First-principles data

Ca2 Ga3 Ir2 [C2/m] by r2SCAN meta-GGA -> elastic constant C11 104 GPa, elastic constant C12 55.4 GPa, elastic constant C13 48.2 GPa, elastic constant C22 163 GPa, elastic constant C23 103 GPa, elastic constant C33 155 GPa
In5 Ir2 Y4 [P2/m] by r2SCAN meta-GGA -> elastic constant C46 6.3 GPa
Ag1 Sb1 Se2 [C2/c] by r2SCAN+rVV10 -> elastic constant C46 -8.3 GPa
La3 Ru1 Zn1 [P-1] by r2SCAN meta-GGA -> elastic constant C24 3.1 GPa, elastic constant C25 3.0 GPa, elastic constant C26 9.4 GPa, elastic constant C34 1.5 GPa, elastic constant C35 2.3 GPa, elastic constant C36 4.1 GPa
S1 Se3 Ti2 [Pm] by r2SCAN+rVV10 -> elastic constant C46 -4.0 GPa
Hf1 S2 Se4 Ta2 [Pm] by r2SCAN+rVV10 -> elastic constant C44 8.0 GPa, elastic constant C55 7.9 GPa, elastic constant C66 55.6 GPa, elastic constant C15 -0.6 GPa, elastic constant C25 0.6 GPa, elastic constant C35 -0.1 GPa
O4 Sr1 Te1 [Pbcn] by r2SCAN meta-GGA -> elastic constant C44 40.3 GPa, elastic constant C55 49.6 GPa, elastic constant C66 5.8 GPa
O4 Sn3 [P42/mbc] by r2SCAN meta-GGA -> elastic constant C11 75.1 GPa, elastic constant C12 69.5 GPa, elastic constant C13 36.0 GPa, elastic constant C33 164 GPa, elastic constant C44 24.4 GPa, elastic constant C66 42.5 GPa
Co1 Cr2 S1 Se3 [Cm] by r2SCAN meta-GGA -> elastic constant C46 2.7 GPa
Ca2 Mg1 P2 [Cmc21] by r2SCAN meta-GGA -> elastic constant C44 34.7 GPa, elastic constant C55 44.1 GPa, elastic constant C66 39.6 GPa
H8 Li1 N1 O8 P2 [P21/c] by r2SCAN+rVV10 -> elastic constant C46 -4.3 GPa
NH4BAsO4F [Cc] by r2SCAN+rVV10 -> elastic constant C44 23.9 GPa, elastic constant C55 24.1 GPa, elastic constant C66 35.8 GPa, elastic constant C15 2.1 GPa, elastic constant C25 -1.3 GPa, elastic constant C35 -1.2 GPa
Al2S3 [Cc] by r2SCAN meta-GGA -> elastic constant C46 -11.1 GPa
MgTaPd6 [P4/mmm] by r2SCAN meta-GGA -> elastic constant C11 296 GPa, elastic constant C12 87.1 GPa, elastic constant C13 148 GPa, elastic constant C33 264 GPa, elastic constant C44 115 GPa, elastic constant C66 49.9 GPa
C2 Co1 Y1 [Amm2] by r2SCAN meta-GGA -> elastic constant C44 148 GPa, elastic constant C55 85.2 GPa, elastic constant C66 86.7 GPa
sulvanite-type Cu3VTe4 by r2SCAN+rVV10 -> elastic constant C11 65.1 GPa, elastic constant C12 23.0 GPa, elastic constant C44 23.0 GPa
Cr1 Ga1 V1 [I4mm] by r2SCAN meta-GGA -> elastic constant C11 222 GPa, elastic constant C12 70.9 GPa, elastic constant C13 68.7 GPa, elastic constant C33 233 GPa, elastic constant C44 116 GPa, elastic constant C66 127 GPa
Ag2 Mg1 Se4 Ti1 [I-4] by r2SCAN+rVV10 -> elastic constant C11 66.4 GPa, elastic constant C12 50.1 GPa, elastic constant C13 49.5 GPa, elastic constant C33 60.6 GPa, elastic constant C44 10.7 GPa, elastic constant C66 12.7 GPa
B2 Mn1 O6 Sr1 [R-3] by r2SCAN+U -> elastic constant C15 -22.3 GPa
Ag1 Li1 O4 S1 [I-4] by r2SCAN meta-GGA -> elastic constant C16 0.7 GPa
gamma-MoNi3 by r2SCAN meta-GGA -> elastic constant C44 103 GPa, elastic constant C55 73.4 GPa, elastic constant C66 64.4 GPa
F6 Ge1 Hf1 [Fm-3m] by r2SCAN meta-GGA -> elastic constant C11 139 GPa, elastic constant C12 28.0 GPa, elastic constant C44 6.2 GPa
Ca3Pd6In2 [Im-3m] by r2SCAN meta-GGA -> elastic constant C11 93.9 GPa, elastic constant C12 63.4 GPa, elastic constant C44 47.4 GPa
La2Y3Mg [P-1] by r2SCAN meta-GGA -> elastic constant C45 2.9 GPa, elastic constant C46 1.5 GPa, elastic constant C56 -0.2 GPa
β-Sn by r2SCAN meta-GGA -> elastic constant C11 81.5 GPa, elastic constant C12 48.6 GPa, elastic constant C13 33.8 GPa, elastic constant C33 91.9 GPa, elastic constant C44 26.7 GPa, elastic constant C66 30.8 GPa [experiment: C11 75.29 GPa (white tin, single crystal, 288 K), C12 59.4 GPa (β-Sn (white), 300 K), C13 39.1 GPa (tetragonal, single crystal, 298 K), C33 87 GPa (tetragonal, single crystal, 293 K), C44 21.93 GPa (white tin, single crystal, 288 K), C66 22.7 GPa (tetragonal, single crystal, 298 K, adiabatic)]
Cr1 O6 Sr3 Y1 [R-3c] by r2SCAN+U -> elastic constant C11 193 GPa, elastic constant C12 72.2 GPa, elastic constant C13 57.3 GPa, elastic constant C33 296 GPa, elastic constant C44 65.9 GPa, elastic constant C14 9.0 GPa
Ge2 La6 Sb1 Se3 [C2/m] by r2SCAN+rVV10 -> elastic constant C46 -8.9 GPa
Co1 La2 Sb1 Zn1 [P4/mmm] by r2SCAN+rVV10 -> elastic constant C11 108 GPa, elastic constant C12 49.4 GPa, elastic constant C13 33.2 GPa, elastic constant C33 177 GPa, elastic constant C44 30.7 GPa, elastic constant C66 33.5 GPa
Ge2 Pd8 Te1 [C2/m] by r2SCAN meta-GGA -> elastic constant C46 6.7 GPa
Al1 Ba1 Ga2 Si1 [Imm2] by r2SCAN meta-GGA -> elastic constant C44 54.1 GPa, elastic constant C55 61.4 GPa, elastic constant C66 43.1 GPa
Hg3 Tm1 [P63/mmc] by r2SCAN meta-GGA -> elastic constant C11 89.5 GPa, elastic constant C12 68.4 GPa, elastic constant C13 54.9 GPa, elastic constant C33 120 GPa, elastic constant C44 20.4 GPa
Sc2Cu4ZnGa3 [P-4m2] by r2SCAN meta-GGA (remark: elastically unstable) -> elastic constant C11 71.5 GPa, elastic constant C12 137 GPa, elastic constant C13 110 GPa, elastic constant C33 129 GPa, elastic constant C44 43.7 GPa, elastic constant C66 51.6 GPa